Calculated properties

With PET-OMat-S (machine-learned potential), we obtain for monoclinic Cu2GeS3 in Cc (+0.5% biaxial strain in the (010) plane) an E_strained − E_unstrained of 0.386 meV atom⁻¹ and an average of the two in-plane principal stresses (tension taken as positive) of 0.662 GPa. Calculations on rhombohedral Sc2TeS in R3m, #160 (biaxially strained by -2% in the (11-20) plane) with PET-OMat-S (machine-learned potential) yield an E_strained − E_unstrained of 8.714 meV atom⁻¹ and an average of the two in-plane principal stresses (tension taken as positive) of -3.433 GPa. Calculations on monoclinic MgCd2Zn4O7 in Cm, #8 ((001) in-plane biaxial strain of +1%, no out-of-plane cell relaxation) with r2SCAN yield an E_strained − E_unstrained of 2.459 meV atom⁻¹ and an average of the two in-plane principal stresses (tension taken as positive) of 3.591 GPa. Calculations on Mg3BN3 in P4/mmm (+3% biaxial strain in the (001) plane, other dimensions held) with r2SCAN yield an E_strained − E_unstrained of 16.58 meV atom⁻¹ and an average of the two in-plane principal stresses (tension taken as positive) of 8.014 GPa. Calculations on L12 ZrRh3 in Pm-3m, #221 (biaxially strained by +2.4% in the (111) plane) with PET-MAD-S 1.6 (machine-learned potential) yield an E_strained − E_unstrained of 22.39 meV atom⁻¹ and an average of the two in-plane principal stresses (tension taken as positive) of 9.194 GPa. With PET-MAD-S 1.6+D3(BJ) (machine-learned potential), we obtain for triclinic As2OSeS in P1, #1 (biaxially strained by -1.6% in the (010) plane) an E_strained − E_unstrained of 1.296 meV atom⁻¹ and an average of the two in-plane principal stresses (tension taken as positive) of -0.617 GPa. Calculations on tetragonal Cs3Ag2Cl2Br3 in I4/mmm, #139 (+2% axial strain in the [110] direction) with CHGNet 0.3.0 (machine-learned potential) yield an E_strained − E_unstrained of 0.980 meV atom⁻¹ and a tension-positive uniaxial stress of 0.395 GPa. With OFR2, we obtain for 4H-SiC (biaxially strained by +1.5% in the (10-10) plane) an E_strained − E_unstrained of 7.268 meV atom⁻¹ and an average of the two in-plane principal stresses (tension taken as positive) of 7.780 GPa. With r2SCAN+D3(BJ), we obtain for tetragonal Ra2AuInO4 in P4/mmm, #123 (biaxially strained by +0.75% in the (110) plane) an E_strained − E_unstrained of 1.249 meV atom⁻¹ and an average of the two in-plane principal stresses (tension taken as positive) of 1.396 GPa. With PBEsol, we obtain for Sr4CdHgAs4 in Cm (+1% biaxial strain in the (001) plane) an E_strained − E_unstrained of 1.489 meV atom⁻¹ and an average of the two in-plane principal stresses (tension taken as positive) of 0.848 GPa. With PBEsol, we obtain for beta-AgAlO2 (biaxially strained by -3.6% in the (001) plane) an E_strained − E_unstrained of 16.50 meV atom⁻¹ and an average of the two in-plane principal stresses (tension taken as positive) of -6.135 GPa. With SevenNet-0+D3(BJ) (machine-learned potential), we obtain for zircon-type LuVO4 in I41/amd (+2.4% biaxial strain in the (001) plane) an E_strained − E_unstrained of 10.89 meV atom⁻¹ and an average of the two in-plane principal stresses (tension taken as positive) of 5.402 GPa.